Computed values

CaCTeO5 [Pbca], (010) surface, ending in O over Te, from the bulk band edges | DFT-HSE06 | EA: 2.42 eV
CuBS2 [I-42d], (103) surface, ending in half a plane of S over Cu, from the bulk band edges | DFT-r2SCAN | IP: 5.83 eV